Calculated properties

EAM (force field) predicts that the (1 0 1) B11 TiAg surface (8.1 Å slab) has a surface formation energy of 1.3 J m⁻².
BLYP gives cubic MgZrPtAg (F4̄3m, #216) a density of states N(E) averaged over approximately E_F ± 0.2 eV of 0.736 states/eV per atom and a mean Fermi speed of 4.096 10⁵ m/s.
MS1 predicts that the (110) surface of Y2NiZn (Fm-3m) (12.1 Å film) has a computed E_gap of 0.0 eV.
DFT-r2SCAN gives Nb replacing Ta (3-fold site) in hexagonal Ta₃InB₂ (P6₃/mmc, #194) (1 of 18 replaced) an a of 3.273 angstrom, a c-axis length of 19.42 angstrom, an average distance from the dopant site to its 3 nearest neighbors of 2.210 angstrom and a change in average atomic volume of 0.085 %.
HISS gives tetragonal BaNi₂Sn₂O₇ (I4/mmm, #139) (remark: not the ground state) a largest local magnetic moment (spin contribution) of 1.778 Bohr magnetons.
DFT-HSE06 gives the (1 0 0) orthorhombic SrAu₂SnS₄ surface (I222, #23) (9.7 Å slab) a computed E_g^dir of 2.481 eV.
DFT-r2SCAN predicts that orthorhombic Fe₃PtNi₄ (Cmmm, #65) has a longitudinal sound velocity v_l (polycrystalline) of 5.652 km/s, an aggregate shear-wave velocity V_S of 3.000 km/s and a Debye temperature from elastic constants of 439.2 K.
optB88-vdW predicts that a neutral Te vacancy (next to 1 Au and 3 Ni) in tetragonal AuNi₅Te₈ (I4̄m2, #119) (28-atom supercell) has a density of states N(E) averaged over approximately E_F ± 0.4 eV of 0.621 states/eV per atom.
mBEEF predicts that the (1 0 0) monoclinic HfO₂ surface (5.0 Å slab) (remark: doubtful: it includes the strain energy of another functional's geometry) has a surface formation energy of 1.5 J m⁻².
HISS gives a slab cut parallel to the (100) plane of Rh₆CoPt₂ (thickness t ≈ 11 Å (ordered-cell indices), Cu substitution at the outermost Rh sites) a computed E_gap of 0.0 eV.
DFT-HSE06 predicts that a sheet of PbAt2 (R-3m) (2 layers) has a computed E_g^dir of 2.575 eV and a hole effective mass m_h* harmonically averaged over directions of 1.117 mₑ.
DFT-HSE06 predicts that Cd replacing Au (6-fold site) in trigonal Ni₂AuIn₂ (P3m1, #156) (1 of 6 replaced) has a density of states N(E) averaged over approximately E_F ± 0.4 eV of 0.386 states/eV per atom.
DFT-PBEsol gives the (1 1 0) tetragonal ordered Mg₀.₈Zn₀.₂Ag surface (P4/mmm, #123) (6.9 Å slab) a surface formation energy of 1.0 J m⁻².
DFT-PBEsol predicts that a neutral Cl vacancy in trigonal CsAgSnCl₆ (P312, #149) (27-atom supercell) has a total magnetization of the cell of 1 Bohr magnetons and a largest local magnetic moment (spin contribution) of 0.227 Bohr magnetons.
DFT-HSE06 predicts that CdHgZn6Te7Se (Cm) has a computed E_gap of 1.3 eV.
DFT-r2SCAN predicts that the (0 0 1) orthorhombic TeSe surface (P2₁2₁2₁, #19) (5.6 Å slab) has an EA of 3.5 eV.